{"formula": "tetragonal Cu3TmBa2O6", "sg": "P4/mmm", "xc": "SevenNet-l3i5 (machine-learned potential)", "average volume per atom [Å3/atom]": 15.1}
{"formula": "tetragonal Fe2VSc", "sg": "P4/mmm", "xc": "PET-OMat-S (machine-learned potential)", "compression modulus [GPa]": 154}
{"formula": "monoclinic MnTe2S6", "sg": "C2/m", "case": "neutral fluorine in an interstitial position (F_i), 27-site supercell, all Δμ = 0 relative to the elemental phases", "xc": "rVV10", "remark": "doubtful: a reported test of magnetic order or of stability may not show what is said of it", "defect formation enthalpy ΔHf [eV]": -1.54}
{"formula": "orthorhombic AlIn2NP2", "sg": "Imm2", "case": "(010) surface plane, 9.8-Å-thick slab", "xc": "DFT-LDA", "ionization potential (IP) [eV]": 4.75}